Calculated properties

pristine Mo(110) surface, reaction NH3 → NH2* + H* (dissociative adsorption), lateral cell area of 1.12 nm² by r2SCAN+rVV10 => Bader atomic charge Q(Mo) of the reacting atom in the transition-state structure 0.21 e, Bader atomic charge Q(N) of the reacting atom in the transition-state structure -1.20 e, Bader atomic charge Q(H) of the reacting atom in the transition-state structure 0.05 e